Simulation summary

1. trigonal NiPd5Te6 [#164]: WC density of states within about 0.4 eV of the Fermi energy 0.580 states/eV per atom
2. rhombohedral GaInTe2 [#166], germanium-for-gallium substitution, 1 in 7: DFT (r2SCAN) density of states within about 0.4 eV of the Fermi energy 0.399 states/eV per atom
3. trigonal Al6CuNi2Pt [#156], cadmium-for-aluminum substitution (next to 6 Ni), 1 in 18: DFT (LDA) density of states within about 0.4 eV of the Fermi energy 0.257 states/eV per atom
4. tetragonal CuIrMo6 [#123], tungsten-for-molybdenum substitution (next to 4 Ir and 8 Mo), 16.7% W: DFT-PBE density of states within about 0.4 eV of the Fermi energy 0.833 states/eV per atom
5. cubic Ni6PtFe [#225], copper-for-iron substitution, 1 in 4: LDA (VWN) density of states within about 0.4 eV of the Fermi energy 1.219 states/eV per atom, spin polarisation near the Fermi level -49.52 %, cell spin magnetic moment 24.62 μ_B, largest atomic spin magnetic moment 2.920 μ_B
6. TiN: DFT-PBE density of states within about 0.4 eV of the Fermi energy 0.418 states/eV per atom
7. Nb2CS2, antimony-for-sulfur substitution in a sheet, 25% Sb: DFT-PBEsol density of states within about 0.4 eV of the Fermi energy 0.325 states/eV per atom
8. orthorhombic Ru3Sc2ZrP3 [#38]: DFT (LDA) density of states within about 0.4 eV of the Fermi energy 0.455 states/eV per atom
9. Ba3Al2Si2 [Immm]: RPBE density of states within about 0.4 eV of the Fermi energy 0.498 states/eV per atom
10. trigonal Sn2GeSi [#156], bismuth-for-tin substitution (next to 4 Ge), 1 in 16: DFT-PBE density of states within about 0.4 eV of the Fermi energy 0.195 states/eV per atom
11. TiCo7Al6 [P4/mmm]: DFT-PBE density of states within about 0.4 eV of the Fermi energy 0.536 states/eV per atom, spin polarisation near the Fermi level 3.93 %, largest atomic spin magnetic moment 0.165 μ_B
12. trigonal GaCCl [#164], neutral hydrogen interstitial, 24-atom cell: DFT (LDA) density of states within about 0.4 eV of the Fermi energy 0.127 states/eV per atom
13. rhombohedral Hf4C3N [#166], chlorine-for-carbon substitution (site 2 of 2), 1 in 12: optB88-vdW density of states within about 0.4 eV of the Fermi energy 0.235 states/eV per atom
14. trigonal Mo2NbS3Se3 [#156]: DFT (LDA) density of states within about 0.4 eV of the Fermi energy 0.261 states/eV per atom
15. rhombohedral VInO3 [#155], fluorine-for-oxygen substitution (2-fold site), 16.7% F: DFT (r2SCAN) density of states within about 0.4 eV of the Fermi energy 0.178 states/eV per atom, spin polarisation near the Fermi level 89.42 %, cell spin magnetic moment 4.979 μ_B, largest atomic spin magnetic moment 1.832 μ_B
16. CuSnO2, freestanding sheet: BLYP (remark: doubtful) density of states within about 0.4 eV of the Fermi energy 0.344 states/eV per atom
17. α-SnO [#129], neutral hydrogen interstitial, under -0.75% of biaxial strain in the (001) plane, 32-atom cell: DFT (LDA) density of states within about 0.4 eV of the Fermi energy 0.073 states/eV per atom
18. hexagonal HfSSe [#187], tellurium-for-selenium substitution, 1 in 8: PBE+D3(BJ) (remark: doubtful: the average over energy may be far from the value at the Fermi level itself, and can even change the other way) density of states within about 0.4 eV of the Fermi energy 0.273 states/eV per atom
19. tetragonal ZrZn4Sb2As2 [#123]: DFT-PBEsol density of states within about 0.4 eV of the Fermi energy 0.293 states/eV per atom
20. rhombohedral Ti5CN4 [#166]: DFT (LDA) density of states within about 0.4 eV of the Fermi energy 0.360 states/eV per atom
21. monoclinic RhNi2Te4 [#12]: DFT-PBE density of states within about 0.4 eV of the Fermi energy 0.585 states/eV per atom
22. trigonal Al5BN4P2 [#156], neutral aluminum vacancy defect (site 3 of 5), 36-atom cell: DFT (LDA) density of states within about 0.4 eV of the Fermi energy 0.103 states/eV per atom
23. hexagonal ReB2 [P63/mmc], W substituting for Re, 1 in 8: DFT-PBEsol density of states within about 0.4 eV of the Fermi energy 0.238 states/eV per atom
24. BaAl2 [Fd-3m], neutral Ba vacancy, 24-atom cell: DFT (LDA) density of states within about 0.4 eV of the Fermi energy 0.551 states/eV per atom